Simulation summary

| Crystal | Space group | Case | experimental value | Functional | Result |
|---|---|---|---|---|---|
| CoAs2 | P21/c | -1% uniaxial strain parallel to [010] | unstrained CoAs2 (P21/c): band gap 0.35 eV (thermal gap, approximate) | PBEsol | calculated band gap 0.15 eV |
| KScSTe | R3m | - | - | PBEsol | highest Γ-point phonon frequency of the simulation cell 288.2 1/cm |